Formula, Case, Theory, Remark, lg(r/s⁻¹) per vacant site for reaction from the gas phase at 100 °C and 1 Torr, lg(r/s⁻¹) per vacant site for reaction from the gas phase at 200 °C and 1 Torr, lg(r/s⁻¹) per vacant site for reaction from the gas phase at 300 °C and 1 Torr, lg(r/s⁻¹) per vacant site for reaction from the gas phase at 400 °C and 1 Torr, log10(k/s⁻¹) from the adsorbed state at 100 °C, log10(k/s⁻¹) from the adsorbed state at 200 °C
(101)-oriented alpha-cristobalite SiO2 with a silanol number of 4.9 OH/nm2 (all single silanols), "reaction O-BF2* + H2O → O-BF(OH)* + HF (co-reactant's ligand exchange; following O-H* + BF3 → O-BF2* + HF; the grafted B is bonded to one O of the surface), periodic cell with a 1.63 nm² cross section", transition-state theory on HSE06-D3(BJ)//r2SCAN+rVV10 with a ωB97M-V cluster correction, r2SCAN+rVV10 missed its lab check on barriers; the products lie above the transition state, 1.2, 1.0, 0.9, 0.8, 2.1, 4.3